DFT results

- Cl3 H4 N1 Sn1 (R3): HSE06+D3 (remark: without LO-TO splitting) highest Γ-point phonon frequency 3469 1/cm